Computed values

| formula | symmetry | theory | magnetic moment [μB per atom] |
|---|---|---|---|
| LuCrO4 | I41/amd | r2SCAN+U | 0.2 |